Calculated properties

PBE gives Mg2CdZnO4 (P3m1) (P3m1 order with 30% unlike pairs) a total energy with respect to the P3m1 configuration with 40% unlike-atom pairs of 0.270 meV atom⁻¹.